Computed values

Calculations on CHfNTi (P4/mmm, no. 123) with PBE yield a density of states within about 0.2 eV of the Fermi level of 0.311 states/eV per atom, a mean Fermi velocity of 6.363 10⁵ m/s, a shear modulus (Hill average) of 197.8 GPa, a Young's modulus (Hill average) of 472.3 GPa, an elastic constant C11 of 491.8 GPa and an elastic constant C12 of 134.8 GPa. Calculations on AsGa (Fm$\bar{3}$m, no. 225) (on the lattice of InAs) with PBEsol yield a density of states within about 0.2 eV of the Fermi level of 0.677 states/eV per atom and a mean Fermi velocity of 8.614 10⁵ m/s. Calculations on PtMg2 (Fm-3m) with LDA yield a density of states within about 0.2 eV of the Fermi level of 0.295 states/eV per atom and a mean Fermi velocity of 9.580 10⁵ m/s. With BLYP, we obtain for As$_2$GaPSb$_2$ (Immm, no. 71) (at 2 GPa) a density of states within about 0.2 eV of the Fermi level of 0.386 states/eV per atom. Calculations on MoN$_2$Nb (P$\bar{3}$m1, no. 164) (-2% uniaxial strain along [0001]) with PBE yield a density of states within about 0.2 eV of the Fermi level of 0.381 states/eV per atom. Calculations on NiW (P4/mmm, no. 123) (-3.6% biaxial strain in the (001) plane, other dimensions held) with PBE yield a density of states within about 0.2 eV of the Fermi level of 0.944 states/eV per atom, a mean Fermi velocity of 4.140 10⁵ m/s, an energy relative to the unstrained cell of 72.94 meV/atom and a mean in-plane stress, positive in tension of -26.01 GPa. With LDA, we obtain for BrSbW (P$\bar{6}$m2, no. 187) a density of states within about 0.2 eV of the Fermi level of 0.808 states/eV per atom. With PBEsol, we obtain for rock-salt CNb (on the lattice of NbN) a density of states within about 0.2 eV of the Fermi level of 0.342 states/eV per atom, a mean Fermi velocity of 8.523 10⁵ m/s, a shear modulus (Hill average) of 239.8 GPa, a Young's modulus (Hill average) of 597.2 GPa, an elastic constant C11 of 874.7 GPa and an elastic constant C12 of 148.8 GPa. Experimentally, unstrained CNb (B1, Fm-3m) has a shear modulus of 188 GPa (300 K). Experimentally, unstrained CNb (Fm-3m) has a Young's modulus of 580 GPa. Experimentally, unstrained CNb (rock salt, Fm-3m) has a C11 of 620 GPa (single crystal) and a C12 of 200 GPa (single crystal). With r²SCAN, we obtain for CNa$_6$Se (P$\bar{6}$m2, no. 187) a density of states within about 0.2 eV of the Fermi level of 0.166 states/eV per atom. Calculations on CoCuTi (Imma, no. 74) with r2SCAN+rVV10 yield a density of states within about 0.2 eV of the Fermi level of 0.870 states/eV per atom. Calculations on AuGa$_2$Pb$_2$ (Aea2, no. 41) (on the lattice of AuPb2Sn2) with RPBE yield a density of states within about 0.2 eV of the Fermi level of 0.509 states/eV per atom. Calculations on CNRuTi (R3m, no. 160) with LDA yield a density of states within about 0.2 eV of the Fermi level of 0.703 states/eV per atom and a mean Fermi velocity of 2.300 10⁵ m/s. With PBEsol, we obtain for CuMo$_2$Pt$_2$ (I4mm, no. 107) a density of states within about 0.2 eV of the Fermi level of 0.594 states/eV per atom. Calculations on FeB-type HfSi (Pnma) (-1% biaxial strain in the (001) plane) with rev-vdW-DF2 yield a density of states within about 0.2 eV of the Fermi level of 0.231 states/eV per atom. Calculations on HgI (P6$_3$mc, no. 186) with WC (remark: doubtful) yield a density of states within about 0.2 eV of the Fermi level of 0.436 states/eV per atom and a mean Fermi velocity of 3.380 10⁵ m/s. Calculations on half-Heusler ErNiSb (-2.25% biaxial strain in the (001) plane, other dimensions held) with r²SCAN (remark: doubtful) yield a density of states within about 0.2 eV of the Fermi level of 0.254 states/eV per atom and a spin polarisation near the Fermi level of -80.96 %. Calculations on antifluorite Be$_2$Si (+1% biaxial strain in the (001) plane, other dimensions held) with r²SCAN yield a density of states within about 0.2 eV of the Fermi level of 0.121 states/eV per atom, an energy relative to the unstrained cell of 1.644 meV/atom and a mean in-plane stress, positive in tension of 2.161 GPa. With PBEsol, we obtain for ordered Al$_{0.75}$Ga$_{0.25}$P (I422, no. 97) (at 3 GPa) a density of states within about 0.2 eV of the Fermi level of 0.374 states/eV per atom. With LDA, we obtain for BiCuTe$_2$ (R3m, no. 160) a density of states within about 0.2 eV of the Fermi level of 0.399 states/eV per atom and a mean Fermi velocity of 4.410 10⁵ m/s. With AM05, we obtain for HfTiB2 (P21/m) (+1% biaxial strain in the (001) plane, other dimensions held) a density of states within about 0.2 eV of the Fermi level of 0.518 states/eV per atom. Calculations on CuS$_2$Zn (P3m1, no. 156) (+2% biaxial strain in the (0001) plane) with r²SCAN yield a density of states within about 0.2 eV of the Fermi level of 0.495 states/eV per atom, a mean Fermi velocity of 3.759 10⁵ m/s, an energy relative to the unstrained cell of 6.920 meV/atom and a mean in-plane stress, positive in tension of 2.953 GPa. Calculations on TiV$_2$ (Fd$\bar{3}$m, no. 227) (-0.75% uniaxial strain along [111]) with PBEsol yield a density of states within about 0.2 eV of the Fermi level of 2.577 states/eV per atom, an energy relative to the unstrained cell of -0.071 meV/atom and a uniaxial stress, positive in tension of 0.155 GPa. With vdW-DF-cx, we obtain for Ga4NPAs2 (R3m) (on the lattice of Al4NPAs2) a density of states within about 0.2 eV of the Fermi level of 0.070 states/eV per atom. With r²SCAN, we obtain for C$_5$Ta$_4$W (R$\bar{3}$m, no. 166) (-0.75% biaxial strain in the (0001) plane) a density of states within about 0.2 eV of the Fermi level of 0.323 states/eV per atom, an energy relative to the unstrained cell of 2.508 meV/atom and a mean in-plane stress, positive in tension of -4.771 GPa. With r²SCAN, we obtain for SrGa2 (P6/mmm) (-1.5% uniaxial strain along [1-100]) a density of states within about 0.2 eV of the Fermi level of 0.377 states/eV per atom, a mean Fermi velocity of 6.170 10⁵ m/s, an energy relative to the unstrained cell of 2.453 meV/atom and a uniaxial stress, positive in tension of -1.984 GPa. With revPBE+SOC, we obtain for In (Im-3m) (+1% uniaxial strain along [111]) a density of states within about 0.2 eV of the Fermi level of 0.469 states/eV per atom and a mean Fermi velocity of 14.39 10⁵ m/s. Calculations on MoNbW (I4mm, no. 107) with SCAN yield a density of states within about 0.2 eV of the Fermi level of 0.410 states/eV per atom and a mean Fermi velocity of 8.379 10⁵ m/s. With PBEsol, we obtain for Co$_6$FeMn (P4/mmm, no. 123) a density of states within about 0.2 eV of the Fermi level of 1.591 states/eV per atom and a largest spin moment on one atom of 2.471 μB. Calculations on C$_2$NbZr (Pmmn, no. 59) with PBEsol yield a density of states within about 0.2 eV of the Fermi level of 0.317 states/eV per atom. Calculations on NbMo (Pm-3m) with LDA yield a density of states within about 0.2 eV of the Fermi level of 0.581 states/eV per atom and a mean Fermi velocity of 8.430 10⁵ m/s. With WC, we obtain for PdRu$_4$Si (P$\bar{6}$m2, no. 187) a density of states within about 0.2 eV of the Fermi level of 1.402 states/eV per atom, a spin polarisation near the Fermi level of 4.95 % and a largest spin moment on one atom of 0.559 μB. With PBE, we obtain for a two-dimensional crystal of GeSc$_2$Se$_2$Te$_2$ a density of states within about 0.2 eV of the Fermi level of 0.279 states/eV per atom.